DFT results

Within GGA-PBEsol, an anti-Ruddlesden-Popper Ca4P2O(100) slab (t_film = 6.7 Å) is found to have a mean distance to the nearest neighbour of 2.501 Å, a distance between the film's outermost nuclei of 4.908 Å and a shortest distance between two atoms of 2.229 Å.
A 2D sheet of As2Sb2Se3Te3 (Cm) (1L) was studied in PBE+D3(BJ), where its mean distance to the nearest neighbour equals 2.627 Å, its height between the outermost atoms equals 3.654 Å, its lattice constant a equals 3.980 Å and its lattice constant b equals 22.83 Å.
Within GGA-PBEsol, a Pd2GaSb(100) slab (Pmn21) (t_film = 5.6 Å) is found to have a mean distance to the nearest neighbour of 2.525 Å, a distance between the film's outermost nuclei of 3.943 Å and a shortest distance between two atoms of 2.474 Å.
a GeSiO4(100) slab (Cmmm) (t_film = 15.3 Å) was studied in GGA-PBE, where its mean distance to the nearest neighbour equals 1.796 Å, its distance between the film's outermost nuclei equals 14.86 Å and its shortest distance between two atoms equals 1.701 Å.
a Na2Au2PbGe(010) slab (Cm) (t_film = 6.9 Å) was studied in GGA-PBE, where its mean distance to the nearest neighbour equals 2.778 Å, its distance between the film's outermost nuclei equals 5.280 Å and its shortest distance between two atoms equals 2.525 Å.
Within LDA, the (110) facet of CsCl (cesium chloride) (Pm-3m) (t_film = 11.2 Å) is found to have a mean distance to the nearest neighbour of 3.403 Å, a distance between the film's outermost nuclei of 8.373 Å and a shortest distance between two atoms of 3.398 Å.
A 2D sheet of CdTeMoO6 (P-421m) (1L) was studied in PBE+D3(BJ), where its mean distance to the nearest neighbour equals 1.877 Å, its height between the outermost atoms equals 7.916 Å and its lattice constant a equals 5.286 Å.
Within GGA-PBEsol, an Al3PAs2(11-20) slab (P3m1) (t_film = 9.9 Å) is found to have a mean distance to the nearest neighbour of 2.395 Å, a distance between the film's outermost nuclei of 8.512 Å and a shortest distance between two atoms of 2.322 Å.
A 2D sheet of HfPtS4 (P2/m) (2 monolayers) was studied in PBE+D3(BJ), where its mean distance to the nearest neighbour equals 2.426 Å, its height between the outermost atoms equals 8.635 Å and its mean spacing of the layers equals 5.565 Å.
Within GGA-PBE, the (010) facet of ZrP2 (zirconium diphosphide) (Pnma) (t_film = 7.0 Å) is found to have a mean distance to the nearest neighbour of 2.452 Å, a distance between the film's outermost nuclei of 5.715 Å and a shortest distance between two atoms of 2.257 Å.
Within GGA-PBE, a RuCuAl4(11-20) slab (R-3m) (t_film = 6.2 Å) is found to have a mean distance to the nearest neighbour of 2.484 Å, a distance between the film's outermost nuclei of 4.295 Å and a shortest distance between two atoms of 2.453 Å.
The (100) surface of SrAgNiAs2 (I-4m2) (6.4 Å film) was studied in GGA-PBEsol, where its mean distance to the nearest neighbour equals 2.581 Å, its distance between the film's outermost nuclei equals 4.799 Å and its shortest distance between two atoms equals 2.362 Å.
The (11-20) facet of NaLuS2 (sodium lutetium sulfide) (R-3m) (t_film = 3.8 Å) was studied in LDA, where its mean distance to the nearest neighbour equals 2.539 Å, its distance between the film's outermost nuclei equals 2.147 Å and its shortest distance between two atoms equals 2.477 Å.
a TiPtSi(001) slab (Pnma) (t_film = 14.8 Å) was studied in GGA-PBE, where its mean distance to the nearest neighbour equals 2.487 Å, its distance between the film's outermost nuclei equals 13.30 Å and its shortest distance between two atoms equals 2.389 Å.
Within GGA-PBEsol, the (100) surface of Li2Sn5 (P4/mbm) (10.2 Å film) is found to have a mean distance to the nearest neighbour of 2.967 Å, a distance between the film's outermost nuclei of 9.103 Å and a shortest distance between two atoms of 2.933 Å.
a GaAl3O6(11-20) slab (R-3) (t_film = 7.3 Å) was studied in GGA-PBEsol, where its mean distance to the nearest neighbour equals 1.812 Å, its distance between the film's outermost nuclei equals 6.696 Å and its shortest distance between two atoms equals 1.703 Å.
Within GGA-PBE, the (110) surface of HfZrCN (P4/mmm) (4.6 Å film) is found to have a mean distance to the nearest neighbour of 2.230 Å, a distance between the film's outermost nuclei of 2.425 Å and a shortest distance between two atoms of 2.165 Å.
a HfCoNiSi2(100) slab (I-4m2) (t_film = 3.7 Å) was studied in GGA-PBEsol, where its mean distance to the nearest neighbour equals 2.242 Å, its distance between the film's outermost nuclei equals 2.978 Å and its shortest distance between two atoms equals 2.189 Å.
The (0001) surface of Pt2Si3 (P63/mmc) (12.0 Å film) was studied in GGA-PBEsol, where its mean distance to the nearest neighbour equals 2.426 Å, its distance between the film's outermost nuclei equals 9.981 Å and its shortest distance between two atoms equals 2.345 Å.
a Ti9Se2(010) slab (Pbam) (t_film = 23.0 Å) was studied in GGA-PBEsol, where its mean distance to the nearest neighbour equals 2.625 Å, its distance between the film's outermost nuclei equals 21.48 Å and its shortest distance between two atoms equals 2.566 Å.
Within PBE+D3(BJ), a 2D sheet of ZrSnSe4 (P2/m) (3 monolayers) is found to have a mean distance to the nearest neighbour of 2.694 Å, a height between the outermost atoms of 15.34 Å and a mean spacing of the layers of 6.066 Å.
Within GGA-PBEsol, a Bi3SbSe2Te4(010) slab (Cm) (t_film = 8.6 Å) is found to have a mean distance to the nearest neighbour of 2.776 Å, a distance between the film's outermost nuclei of 6.857 Å and a shortest distance between two atoms of 2.606 Å.
a hexagonal lanthanum oxide(10-11) slab (P-3m1) (t_film = 8.9 Å) was studied in GGA-PBEsol, where its mean distance to the nearest neighbour equals 2.274 Å, its distance between the film's outermost nuclei equals 7.842 Å and its shortest distance between two atoms equals 2.167 Å.
Within GGA-PBEsol, a VNbO4(100) slab (I-4m2) (t_film = 5.8 Å) is found to have a mean distance to the nearest neighbour of 1.882 Å, a distance between the film's outermost nuclei of 4.869 Å and a shortest distance between two atoms of 1.751 Å.
Within GGA-PBE, the (0001) surface of NbW4 (R-3m) (4.6 Å film) is found to have a mean distance to the nearest neighbour of 2.506 Å, a distance between the film's outermost nuclei of 3.173 Å and a shortest distance between two atoms of 2.445 Å.
A sheet of WMoTe4 (Pmn21) (1 layer) was studied in PBE+D3(BJ), where its mean distance to the nearest neighbour equals 2.735 Å, its height between the outermost atoms equals 4.163 Å, its lattice constant a equals 3.426 Å and its lattice constant b equals 6.270 Å.
The (001) surface of PdSn4 (Ccce) (9.6 Å film) was studied in GGA-PBEsol, where its mean distance to the nearest neighbour equals 2.691 Å and its shortest distance between two atoms equals 2.658 Å.
Within GGA-PBEsol, a WPb2(0001) slab (P6222) (t_film = 12.6 Å) is found to have a mean distance to the nearest neighbour of 2.855 Å, a distance between the film's outermost nuclei of 10.60 Å and a shortest distance between two atoms of 2.694 Å.
a chalcopyrite copper aluminum disulfide(110) slab (t_film = 9.4 Å) was studied in GGA-PBE, where its mean distance to the nearest neighbour equals 2.251 Å, its distance between the film's outermost nuclei equals 8.332 Å and its shortest distance between two atoms equals 2.175 Å.
a Cs2SnBr2I4(110) slab (Imm2) (t_film = 19.8 Å) was studied in GGA-PBEsol, where its mean distance to the nearest neighbour equals 3.005 Å, its distance between the film's outermost nuclei equals 16.62 Å and its shortest distance between two atoms equals 2.626 Å.
Within GGA-PBE, a Sc2In2AlN5(010) slab (Imm2) (t_film = 6.8 Å) is found to have a mean distance to the nearest neighbour of 2.193 Å, a distance between the film's outermost nuclei of 4.712 Å and a shortest distance between two atoms of 2.050 Å.
The (11-20) surface of wurtzite MgSe (P63mc) (10.6 Å film) was studied in r²SCAN, where its mean distance to the nearest neighbour equals 2.527 Å, its distance between the film's outermost nuclei equals 8.697 Å and its shortest distance between two atoms equals 2.485 Å.